Simulation summary

Crystal  Space group  System  Method  Remark  Surface energy [J/m²]
AgGaGe2O6(11-1) surface  No. 15  -  r2SCAN meta-GGA  -  0.88
ScWC2  R-3m  (10-14) surface  r2SCAN meta-GGA  -  1.33
disodium dimolybdate(110) surface  No. 12  -  DFT (PBEsol)  -  0.21
Ca24Mg7PdO32(201) surface  No. 12  -  r2SCAN meta-GGA  -  0.72
Zn3BeS4  P-43m  (331) surface  r2SCAN+rVV10  -  0.92
Rb8WMo8Sb6TeO48(010) surface  No. 5  -  r2SCAN meta-GGA  may be polar  0.63
lanthanum yttriate(101) surface  No. 73  -  r2SCAN meta-GGA  -  1.07
Y2Si2O7  Fd-3m  (110) surface  r2SCAN meta-GGA  may be polar  1.52
ScAl7O12(0001) surface  No. 148  different surface termination  r2SCAN meta-GGA  -  1.69
Sr16PbBi7PtSc7O48(1-10) surface  No. 2  -  r2SCAN meta-GGA  -  1.17
RhPdIn2(110) surface  No. 225  -  r2SCAN+rVV10  -  1.24
Y4Mg3Si2(113) surface  No. 38  -  r2SCAN meta-GGA  -  1.00
Ag2ScS2Cl(0001) surface  No. 164  -  r2SCAN meta-GGA  may be polar  1.17
Ta29AsN50(010) surface  No. 8  -  r2SCAN meta-GGA  -  1.43
BeSb2  C2/c  (11-2) surface  r2SCAN+rVV10  -  0.78
K2Ba5F12  P1  (2-10) surface  r2SCAN+rVV10  -  0.37